Calculated properties

crystal; space group; system; theory; theoretical band gap Eg [eV]
CoRuCuAl2; P4mm; +3.6% shear strain between [001] and [100]; HSE03; 0.0
Al6AsP5; Cm; -; LAK; 2.3